We ran DFT (PBE) on monoclinic SnHfZn₂O₆ in Cm, no. 8 and found that its formation energy referenced to the C2/m phases of ZnSnO₃ and ZnHfO₃ is 3.931 meV per atom.